Simulation summary

Within rev-vdW-DF2, Fe2PCl [P4mm] is found to have a formation energy per atom of -0.14 eV atom⁻¹.
In4PAs2Sb [Pm] was studied in PBEsol, where its mean In–neighbor distance (4 nearest neighbors) equals 2.664 Å.
Cd substituting for Sb (next to 1 Se and 5 Te) in a sheet of Bi2Sb2SeTe5 (1 in 4) was studied in PBE (remark: doubtful), where its WF equals 5.02 eV.
Within HSE06@PBE, a (001)-oriented surface of GeSi4 [#12] (8.3 Å film, hydrogen-capped) is found to have a calculated minimum vertical band gap of 2.276 eV.
Within PBEsol, InScN2 [#166] is found to have a single-crystal elastic constant C13 of 102.0 GPa, a single-crystal elastic constant C33 of 375.5 GPa and a single-crystal elastic constant C44 of 104.0 GPa.
An isolated sheet of MoWTe4 [#31] (4 layers) was studied in optB88-vdW, where its WF equals 4.65 eV.
Sn2CuAg5 [#6] was studied in MACE-MPA-0 (machine-learned potential), where its formation energy per atom equals 0.01 eV atom⁻¹.
Within LAK, a (100)-oriented surface of LiC [#71] (9.1 Å film) is found to have a valence band maximum below the vacuum level of 6.30 eV.
Within PBE, a (11-20)-oriented surface of CrCuSe2 [#160] (5.5 Å film) is found to have a net magnetic moment μ of 0.75 μB/atom.
Within PBEsol, the (10-10) surface of cinnabar-type HgSe [P3121] (6.2 Å film) is found to have an electron affinity (EA) of 4.56 eV.
Within PBE, As substituting for Ge (next to 3 Hf and 1 Sn) in SnHfGe2 [R3m] (12.5% As) is found to have a length of lattice vector a of 4.336 Å, a cell length c of 21.61 Å, a ⟨d⟩ from the doped site to its 4 NNs of 2.685 Å and a volume change per atom of -0.628 %.
Within PBE, a (11-20)-oriented surface of ZnLi2 [#160] (8.5 Å film) is found to have a mean nearest-neighbour (NN) spacing of 2.598 Å, a film thickness (nucleus to nucleus) of 7.856 Å and a separation of the closest pair of atoms of 2.437 Å.
An indium atom occupying a germanium lattice site (site 3 of 5) in Ge5Si [#164] (10% In) was studied in r2SCAN, where its calculated energy gap between occupied and unoccupied states equals 0.000 eV.
Within LDA, a neutral Cu interstitial in In2Ga2AlP5 [Cm] (30-atom cell, from the pure elements) (remark: doubtful: it includes the strain energy of another functional's geometry) is found to have a formation energy of 1.73 eV.
Within LDA, a silicon atom occupying a boron lattice site (site 1 of 4) in B12AsP [#160] (1 in 48) (remark: doubtful: it includes the strain energy of another functional's geometry) is found to have a substitutional energy of 3.92 eV.
Within HSE06@PBE, Au3AgCs4O4 [#42] is found to have a calculated E_gap of 2.65 eV.